First-principles data

Within r²SCAN+U+rVV10, manganic chloride [P-1, triclinic] is found to have an energy of formation of -1.25 eV per atom.